First-principles data

Q: What does r2SCAN give for TiPt9In2 in P4/mmm?
A: The reflectance trough wavelength is 410 nm and the reflectivity at the dip wavelength is 59 %.

Task: estimate the r2SCAN result for ScAg3Al2 in P6_3/mmc.
Answer: mean Bader effective charge QB of Sc 1.52 e, mean Bader effective charge QB of Ag -1.03 e and mean Bader effective charge QB of Al 0.79 e

Task: estimate the r2SCAN result for Ti8Au2C3N3 in P-3m1.
Answer: DOS(EF) (with SOC) 0.22 per eV per atom

Q: What does r2SCAN+rVV10 give for KNaGe2Cl6 in C2/c?
A: The energy spacing of the two uppermost valence bands is 0.00 eV.

Task: estimate the r2SCAN+U result for BiCr2TaO8 in Cmmm.
Answer: formation energy from the elements -2.19 eV atom⁻¹

Task: estimate the r2SCAN result for La3Cu2Ga4 in Cm.
Answer: volume 21.9 Å³ per atom

Task: estimate the r2SCAN result for Sc3Ni in Immm.
Answer: imaginary dielectric function ε2 (interband only) at 0.5 eV 37, imaginary dielectric function ε2 (interband only) at 0.75 eV 40, imaginary dielectric function ε2 (interband only) at 1 eV 23, imaginary dielectric function ε2 (interband only) at 1.25 eV 17, imaginary dielectric function ε2 (interband only) at 1.5 eV 14 and imaginary dielectric function ε2 (interband only) at 2 eV 13

Task: estimate the r2SCAN result for RbBeCrS3 in Cmcm.
Answer: average electron effective mass 0.99 m_e